Simulation summary

Calculations on the reaction Ge (second layer) + Si (top layer) → Ge (top layer) + Si (second layer) (direct exchange between the top two layers; the two bonded atoms swap places directly, with no adatom or vacancy to help) on biaxially strained (+3.0%) clean Si(001)-(2×1) (surface cell area 2.51 nm²) with transition-state theory on rev-vdW-DF2//r²SCAN+rVV10 (remark: not checked against measurements; a bare dimer is flat rather than buckled in some state; a higher saddle may lie on the way; a structure isn't fully relaxed; on this stretched face a flat dimer may be lower; other bonds change too) yield a base-10 logarithm of the barrier-crossing rate constant in s⁻¹ at 400 °C of 2.7, a base-10 logarithm of the barrier-crossing rate constant in s⁻¹ at 600 °C of 5.2, a base-10 logarithm of the barrier-crossing rate constant in s⁻¹ at 800 °C of 6.7 and a base-10 logarithm of the barrier-crossing rate constant in s⁻¹ at 1000 °C of 7.8.